Computed values

MgAl2Se4 [R-3m] | r2SCAN+rVV10 (remark: without LO-TO splitting) | highest-frequency Γ mode without LO–TO splitting 480 1/cm